## trigonal WTaS$_2$Se$_2$ (P3m1), +2.4% uniaxial strain along [1-100]
PBE+D3(BJ) results
remark: doubtful: the average over energy may be far from the value at the Fermi level itself, and can even change the other way
near-Fermi-level density of states (DOS, window half-width ≈ 0.4 eV): 0.349 states/eV per atom